Task: estimate the HSE06+SOC result for negative charge carriers (e⁻) in tetragonal double perovskite Sr2CaWO6.
Answer: thermopower S with 1e+18 carriers/cm³ at 600 K -700 μV/K, thermopower S with 1e+19 carriers/cm³ at 600 K -502 μV/K, thermopower S with 1e+20 carriers/cm³ at 600 K -307 μV/K and thermopower S with 1e+21 carriers/cm³ at 600 K -137 μV/K